Simulation summary

formula; case; theory; remark; binding energy (positive if bound) relative to a free S atom (charge +2 before and after) [eV]; binding energy (positive if bound) relative to a free S atom (Fermi level at mid-gap of amorphous InGaZnO4) [eV]; binding energy (positive if bound) relative to a free S atom (Fermi level at the CBM of amorphous InGaZnO4) [eV]
model 2 of the a-SiO2/a-InGaZnO4 interface with a nearby O vacancy and added S; 0.5 Å into the amorphous InGaZnO4 from interface 1; HSE; "one site in one model; includes a wider rearrangement of the stack; a lower structure may be missing; not checked against measurements"; 2.35; 2.35; 4.86